Simulation summary

amorphous InGaZnO4, O atom (bonded to 3 Ga; 2.68 Å from the defect) at an O vacancy holding one H (charge -1; as H on metal; the missing O was bonded to 1 In, 2 Ga and 1 Zn; nearest metals Zn at 1.8 Å, Ga at 2.2 Å, Ga at 2.4 Å, In at 2.5 Å and Ga at 2.9 Å)
functional: DFT-r2SCAN
remark: such values missed their lab check; a learned potential made the glass; it may ionize in a larger cell; metals trap two of the electrons, and in HSE06 such forms are almost never as stable as charge +1; includes a lasting rearrangement of the glass
quadrupole coupling C_Q of ¹⁷O: 5.68 MHz
field-gradient asymmetry η: 0.36